Simulation summary

r2SCAN gives TiVNiZn (space group F-43m) a density of 6.86 g/cm³, an energy above competing phases of 36 meV/atom, a cohesive energy of 4.12 eV/atom and a states at Fermi level of 0.09 per eV per atom.
r2SCAN+rVV10 predicts that PbPoS3 (space group Pnma) has a density of 6.57 g/cm³, an energy above competing phases of -65 meV/atom and a cohesive energy of 3.29 eV/atom.
r2SCAN predicts that VW₄C₅ (space group P-6m2, No. 187) has a density of 13.76 g/cm³, an energy above competing phases of 93 meV/atom, a cohesive energy of 7.63 eV/atom and a states at Fermi level of 0.30 per eV per atom.
r2SCAN gives CsRhAgAs (space group P4/nmm, No. 129) a density of 6.40 g/cm³, a cohesive energy of 3.37 eV/atom and a states at Fermi level of 0.322 per eV per atom.